Calculated properties

- N₂SeTh₂ [P-3m1]: HSE06 volume 20.1 Å³ per atom
- Ca₂S₄Ti [Pnma]: a learned potential, on a structure that the potential relaxed and DFT didn't volume after relaxation with a machine-learning interatomic potential instead of DFT 25.33 Å³ per atom, MLIP formation energy (MLIP-relaxed structure, no DFT relaxation) -1.936 eV atom⁻¹, ΔE_MLIP vs. competing phases (MLIP-relaxed, not DFT-relaxed) 75 meV atom⁻¹
- K2Zn2SbP [Pmm2]: HSE06 with spin-orbit coupling HSE06+SOC band gap 0.89 eV, HSE06 spin-splitting energy ΔE at the VBM 0.000 meV, VBM Rashba splitting coefficient calculated with HSE06 0.21 eV Å, proportion of spin along one axis at the top of the valence band (HSE06 functional) 100 %, HSE06-calculated overall uniaxial share of spin polarisation at the valence band edge 100 %, spin splitting at the bottom of the conduction band with the HSE06 hybrid functional 0.000 meV
- SSb₂Te₂ [R-3m]: rev-vdW-DF2 E_form -0.19 eV atom⁻¹
- BaFS₂Sb [Pc]: r2SCAN+rVV10 E_form -1.99 eV atom⁻¹
- Au₂MgO₄ [C2/c]: r2SCAN volume 11.9 Å³ per atom
- RbCu4TeS2 [P4/mmm]: r2SCAN r2SCAN resistivity of a square wire of width 8 nm at 300 K 44.0 micro-ohm cm
- ScBr3 [P-31m]: HSE06 calculated Eg^dir 4.26 eV; vs observed: ScBr3 (R-3): optical gap = 3.5 eV (p to d band edge, approximate, optical absorption)
- In₆ScTh [Fm-3m]: r2SCAN+rVV10 magnetic moment per atom 0.00 μB/atom
- AlCuGa [P4mm]: r2SCAN calculated energy gap 0.00 eV
- B₆Be₃Mn₈ [Cmmm]: r2SCAN largest local moment 3.20 μ_B, μ0M 1.45 T, absolute spin polarisation at the Fermi level 1 %, ferromagnetic stabilization energy relative to the lowest competing magnetic order 5 meV per magnetic atom
- B₃N₃O₄Si₂ [Cm]: r2SCAN, static, by perturbation theory static Kurtz–Perry coefficient dKP 2.68 pm/V, static SHG coefficient d for parallel polarizations in the optimal direction 4.89 pm/V
- CsHg5Cl11 [C2/m]: r2SCAN+rVV10 maximum phonon frequency ω_max at the Gamma point (no NAC) 350 cm⁻¹, frequency of the most intense Raman mode in the 120–400 cm⁻¹ range 286 cm⁻¹, scattering efficiency S of the strongest band at Raman shifts from 120 to 400 cm⁻¹ 763.9 10⁻⁹ per cm and steradian, total Raman efficiency S_tot in the 120–400 cm⁻¹ window without LO lines 984.7 10⁻⁹ per cm and steradian, Raman area ratio A_peak/A_total (strongest peak within 120–400 cm⁻¹ over full spectrum) 50 %
- Cl₃InMg [Pnma]: HSE06 calculated energy gap 2.69 eV
- As₂BeSi₂ [I4₁/amd]: PBEsol, quasi-harmonic to first order direction-averaged linear CTE at 300 K from PBEsol 3.8 ppm/°C, average linear thermal expansion coefficient from 300 to 1000 K calculated with PBEsol 5.1 ppm/°C, average Grüneisen parameter at 300 K (PBEsol) 0.54, a-axis thermal expansion coefficient at 300 K (PBEsol) 3.5 ppm/°C, αb (300 K, PBEsol) 3.5 ppm/°C, CTE ∥ c at 300 K (PBEsol) 4.4 ppm/°C
- HNaPd [P4/mmm]: r2SCAN E_form -0.23 eV atom⁻¹
- PdSi₃Y₂ [P6/mmm]: r2SCAN volume 19.4 Å³ per atom
- SSeY [P4/nmm]: vdW-DF3-opt2 calculated energy gap 0.00 eV
- ZrTaTc2 [Fm-3m]: PBEsol coherence length ξ of the defect-free superconductor 726 nm, twice the first moment of the Eliashberg function α²F(ω) 220 meV², superconducting gap variation over the Fermi surface 85 %, λL (clean limit) 36 nm, Allen–Dynes logarithmic average frequency 21.1 meV
- CH₆B₆As [P-3m1]: r2SCAN crystal density 1.92 g/cc, energy above the convex hull of competing phases -39 meV atom⁻¹, cohesive energy 4.64 eV atom⁻¹
- Ge₃Th₄ [R-3m]: r2SCAN (remark: the magnetic order is undecided) largest local moment 0.24 μ_B, μ0M 0.00 T, absolute spin polarisation at the Fermi level 0.0 %, ferromagnetic stabilization energy relative to the lowest competing magnetic order -1 meV per magnetic atom
- Ac₄Ir₃ [I-43d]: PBEsol mean linear thermal expansion coefficient at 300 K (full QHA, PBEsol) 13.7 ppm/°C, fraction of the positive expansion contribution compensated by NTE modes (mode Grüneisen parameter γi < 0) at 300 K, calculated with PBEsol 0.0 %
- La2Ga3Ge4 [Cmce]: r2SCAN E_form -0.49 eV atom⁻¹
- AuInLiMg [F-43m]: r2SCAN crystal density 8.00 g/cc, cohesive energy 2.78 eV atom⁻¹, electronic density of states at the Fermi level N(EF) 0.22 per eV per atom
- Al₂Au₂Th [P4/nmm]: linear response in PBEsol electron-phonon coupling parameter λel-ph 0.33
- NaBi(CO3)2 [R-3]: r2SCAN crystal density 4.71 g/cc, energy above the convex hull of competing phases -6 meV atom⁻¹, cohesive energy 5.15 eV atom⁻¹
- AlBaH₆Na [F-43m]: at 0 K, r2SCAN maximum rij^S 4.55 pm/V, maximum clamped EO figure of merit n³r/εr (εr in the field direction) 2.33 pm/V, constant-strain EO figure of merit n³r in the most favorable direction 31.5 pm/V
- Y2Cl3 [C2/m]: r2SCAN optical permittivity ε_opt 6.64
- In3S4 [Fd-3m]: r2SCAN+rVV10 E_form -0.68 eV atom⁻¹
- AcClO [P4/nmm]: r2SCAN+rVV10 crystal density 7.26 g/cc, energy above the convex hull of competing phases -244 meV atom⁻¹, cohesive energy 6.26 eV atom⁻¹; vs observed: density = 7.23 g/cm³ (298 K)
- CsInO₆Se₂ [R-3m]: r2SCAN+rVV10 maximum phonon frequency ω_max at the Gamma point (no NAC) 825 cm⁻¹, scattering efficiency S of the strongest band at Raman shifts from 120 to 400 cm⁻¹ 36.7 10⁻⁹ per cm and steradian, total Raman efficiency S_tot in the 120–400 cm⁻¹ window without LO lines 69.6 10⁻⁹ per cm and steradian, Raman area ratio A_peak/A_total (strongest peak within 120–400 cm⁻¹ over full spectrum) 10 %
- LiCdGa [P63/mmc]: r2SCAN, for the best-conducting or the mean polarisation lowest plasmon energy (best-conducting or mean polarization) 10.44 eV